crystal  case  functional  remark  result
amorphous HfO₂ surface with an OH density of 6.7 nm⁻²  reaction Hf(NEtMe)4 → HfC12H32N4(H)* (in which the surface's O-H bond parts, with what it took from the surface in brackets; Hf(NEtMe)4 = tetrakis(ethylmethylamido)hafnium) at a full inhibitor layer of aniline (bound by aniline + OH* → C6H6N* + H2O; 4.2 per nm²), less one molecule per cell,, simulation cell cross-section 1.19 nm²  ωB97M-V//r2SCAN+rVV10  not checked against measurements; crowded by its periodic images; one patch of a glass that a learned potential made  ΔE‡ (from the adsorbed state) 0.25 eV
Mo(110) with a terrace O density of 3.6 per nm²  etch step *MoO2 + *O → MoO3(g) (the Mo is an adatom, and takes O from the terrace), 1.12 nm^2 surface supercell  RPBE//r2SCAN+rVV10  not checked against measurements; a lower path may exist; its electronic state is in doubt  activation energy 1.34 eV; E_a,reverse relative to an intermediate 0.30 eV; highest overall barrier between any state and a later state, with the desorption step counted 4.99 eV
otherwise H-covered Ge(110)  reaction SiH2Cl* + H* → SiH2* + HCl(g) (elimination from an adsorbed fragment; the group's Cl leaves with the other site's H) at two bonded surface atoms (Ge-SiH2Cl and Ge-H), 1.36 nm² cell  HSE06-D3(BJ)//r2SCAN+rVV10  not checked against measurements  activation energy 2.30 eV
β-Si3N4(0001) with 6.0 NH2 and 6.0 NH per nm²  etch step (*N)2(*NH)Si(OH) + HF(g) + H2O(g) → (*N)2SiF(OH)···*NH2 + H2O(g) (HF adding across the Si-N back bond (to *NH), with H2O as the proton's relay), 1.50 nm² cell  HSE06-D3(BJ)//r2SCAN+rVV10 with a ωB97M-V cluster correction  r2SCAN+rVV10 missed its lab check on barriers  intrinsic activation barrier (referenced to the adsorbed reactants) 1.42 eV; ΔE_TS vs. isolated reactants 0.25 eV; reverse energy barrier ΔE‡ relative to an intermediate 0.81 eV
a-Si₂N₂O with NH₂, OH and NH surface densities of 1.7, 3.4 and 3.4 nm⁻²  reaction NH2* + aniline → NHPh* + NH3, simulation cell cross-section 1.18 nm²  ωB97M-V//r2SCAN+rVV10  r2SCAN+rVV10 missed its lab check on barriers; a lower path may exist; its edge-sharing tetrahedra may be unusually reactive; one patch of a glass that a learned potential made; the slab has a lower form  ΔE‡ (from the adsorbed state) 1.66 eV; saddle-point energy relative to the isolated reactants 0.82 eV
methyl-terminated amorphous SiO₂ with residual OH (2.8 Si-CH₃ and 1.4 OH per nm²), a model of SiOCH  reaction O-H* + SnCl4 → O-SnCl3* + HCl, simulation cell cross-section 1.45 nm²  rev-vdW-DF2//r2SCAN+rVV10  r2SCAN+rVV10 missed its lab check on barriers; one patch of a glass that a learned potential made; the slab may have a lower form  ΔE‡ (from the adsorbed state) 0.72 eV; saddle-point energy relative to the isolated reactants 0.28 eV
Al(111) with a terrace H density of 0.9 per nm²  etch step *AlH2 + *H → AlH3(g) (the Al is an adatom, and takes H from the terrace), 1.10 nm^2 surface supercell  r2SCAN+rVV10  not checked against measurements; a higher saddle may lie on the way; the saddle may be that of another motion  activation energy 0.05 eV; E_TS − E_products(ads) 0.59 eV; highest overall barrier between any state and a later state, with the desorption step counted 1.51 eV
clean silicon (100) surface with p(2×2) ordering of buckled dimers  reaction GeH4 → GeH3* + H*, simulation cell cross-section 1.18 nm²  optB88-vdW//r2SCAN+rVV10  r2SCAN+rVV10 missed its lab check on barriers; a lower path may exist  ΔE‡ (from the adsorbed state) 0.39 eV; saddle-point energy relative to the isolated reactants -0.09 eV
amorphous TiO2 with 4.1 OH per nm²  reaction O-H* + MoOCl4 → O-MoOCl3* + HCl, 1.46 nm² cell  r2SCAN+rVV10  this method missed its lab check on barriers; a lower path may exist; one patch of a glass that a learned potential made  ΔE‡ (from the adsorbed state) 0.56 eV; saddle-point energy relative to the isolated reactants -0.69 eV
ZrO₂(-111) (monoclinic phase, bare surface)  etch step *ZrCl + *O + HCl(g) → *ZrCl-Cl + *O-H (HCl splitting its H-Cl bond; once the site has reacted with 1 HCl), 1.33 nm^2 surface supercell  RPBE//r2SCAN+rVV10  not checked against measurements; a barrierless path may exist; a higher saddle may lie on the way; no saddle was found  E_a from the initial state of the path 0.62 eV
otherwise H-covered Si(001)-2×1  reaction BH3(g) → BH2* + H* (dissociative adsorption) at the two atoms of one dimer (bare Ge and bare Ge), 2.36 nm² cell  ωB97M-V//r2SCAN+rVV10  r2SCAN+rVV10 missed its lab check on barriers  transition-state energy relative to the adsorbed state 0.00 eV; energy of the transition state above the separated reactants -1.55 eV; activation energy of the reverse reaction 0.18 eV
hexagonal-phase La₂O₃(0001) hydroxylated to 10.0 OH groups/nm²  reaction O-H* + HfCl4 → O-HfCl3* + HCl, simulation cell cross-section 1.20 nm²  optB88-vdW//r2SCAN+rVV10  r2SCAN+rVV10 missed its lab check on barriers; a higher saddle may lie on the way; includes a rearrangement of the surface; other bonds change too; the saddle may be that of another motion; the slab has a lower form; the surface has many forms, and lower ones may exist  ΔE‡ (from the adsorbed state) 1.33 eV
native oxide of molybdenum, modeled as amorphous MoO₃ with 4.1 OH per nm²  reaction O-H* + HfCpCl3 → O-Hf(C5H5)Cl2* + HCl (HfCpCl3 = trichloro(cyclopentadienyl)hafnium), simulation cell cross-section 1.46 nm²  optB88-vdW//r2SCAN+rVV10  r2SCAN+rVV10 missed its lab check on barriers; one patch of a glass that a learned potential made  ΔE‡ (from the adsorbed state) 0.59 eV; saddle-point energy relative to the isolated reactants -0.61 eV
4H-SiC(0001) with bilayer-height steps and H termination away from the reaction site  reaction H(g) + CH3* → CH2* + H2(g) (abstraction by a radical) at a surface C atom at a step's edge, C-H at a neighbouring site, 2.62 nm² periodic surface cell  ωB97M-V//r2SCAN+rVV10 with a CCSD(T) cluster correction  r2SCAN+rVV10 missed its lab check on barriers  transition-state energy relative to the adsorbed state 0.42 eV; energy of the transition state above the separated reactants 0.45 eV; barrier for the back reaction of the adsorbed products 0.87 eV; energetic span δE, max(E_j − E_i) with state j after state i, desorption included 0.45 eV
native-oxide model for ruthenium consisting of a disordered RuO₂ layer on Ru(0001) with 3.8 OH per square nanometre  reaction O-[C4H12NSi]* + MoCl5 → O-MoCl4* + [C4H12NSi]Cl* at a full inhibitor layer of bis(dimethylamino)dimethylsilane (bound by SiMe2(NMe2)2 + H* → SiC4H12N* + C2H7N; 1.9 per nm²), less one molecule per cell,, simulation cell cross-section 1.57 nm²  r2SCAN+rVV10  not checked against measurements; a lower path may exist; from a constrained structure, not a true saddle; its electronic state is in doubt; one patch of a glass that a learned potential made  ΔE‡ (from the adsorbed state) 5.51 eV
pseudomorphic Si₀.₇₅Ge₀.₂₅(001)-2×1 on the Si lattice (−1.0% strain), with co-adsorbed H on sites surrounding the reaction site  reaction Si2H6(g) → SiH3* + SiH3* (dissociative adsorption; SiH3 goes to the Si atom and SiH3 to the Ge atom) at the two atoms of one dimer (bare Si and bare Ge), periodic surface cell, 2.36 nm²  RPBE//r2SCAN+rVV10  r2SCAN+rVV10 missed its lab check on barriers; one random arrangement of the alloy  transition-state energy relative to the adsorbed state 0.74 eV; energy of the transition state above the separated reactants 0.89 eV; activation energy of the reverse reaction 2.40 eV; effective energy barrier (largest climb from any state to any later state on the path) 0.89 eV